First-principles data

Task: estimate the r²SCAN result for a V(Y) (q = 0) center (site 1 of 2) in InSc2Y3N6 (P-3m1, no. 164) (48-atom host supercell, chemical potentials taken from the elemental phases).
Answer: defect formation energy 9.39 eV

Q: What does r²SCAN give for a Sn(Si) (q = 0) center in SnGeSi2O8 (P-4, no. 81) (24-atom host supercell, chemical potentials taken from the elemental phases)?
A: The defect formation energy is 5.02 eV.

Task: estimate the r²SCAN result for a neutral Al vacancy (site 1 of 3) in InGaAl2P4 (P-4m2) (32-atom cell, from the pure elements).
Answer: defect formation energy 5.44 eV

Task: estimate the DFT-LDA result for a Sr(Ba) (q = 0) center (site 1 of 2) in PbSrBa2Se4 (P2/m, no. 10) (32-atom host supercell, chemical potentials taken from the elemental phases) (remark: doubtful: it includes the strain energy of another functional's geometry).
Answer: defect formation energy 0.19 eV

Q: What does r²SCAN give for a Si(Ge) (q = 0) center (next to 7 Ge, 2 Si, 2 Ti and 3 W) in TiWSiGe3 (C2, no. 5) (36-atom host supercell, chemical potentials taken from the elemental phases)?
A: The defect formation energy is -0.40 eV.

Q: What does GGA-PBEsol give for a neutral O interstitial in CsTiO6I (P312) (27-atom cell, from the pure elements)?
A: The defect formation energy is 0.66 eV.

Task: estimate the r²SCAN+SOC result for a W(Al) (q = 0) center in AlWTi2 (Fm-3m, no. 225) (32-atom host supercell, chemical potentials taken from the elemental phases).
Answer: defect formation energy 1.65 eV

Q: What does HSE give for a Zr(Ta) (q = 0) center in Ta2Zr (Fd-3m, no. 227) (24-site supercell, μ_Zr at the Zr-rich limit) (remark: doubtful: it includes the strain energy of another functional's geometry)?
A: The defect formation energy is 0.71 eV.

Task: estimate the BEEF-vdW result for a neutral Ge-on-Sn antisite (site 2 of 4) in Sn4Ge3Si5 (Pmm2) (24-atom cell, from the pure elements) (remark: doubtful: it includes the strain energy of another functional's geometry).
Answer: defect formation energy -0.43 eV

Task: estimate the PET-MAD-S 1.6 (machine-learned potential) result for a neutral Rh vacancy (next to 6 Mg and 2 Sn) in Mg5Rh6Sn (C2/m) (36-atom cell, from the pure elements).
Answer: defect formation energy 1.20 eV

Q: What does r²SCAN give for a V(Ga) (q = 0) center (site 2 of 4) in Al2Ga4P3Sb3 (P3m1, no. 156) (36-atom host supercell, chemical potentials taken from the elemental phases)?
A: The defect formation energy is 1.94 eV.

Q: What does r²SCAN give for a V(O) (q = 0) center (site 2 of 4) in monoclinic potassium lutetium tungstate (24-atom host supercell, chemical potentials taken from the elemental phases)?
A: The defect formation energy is 5.93 eV.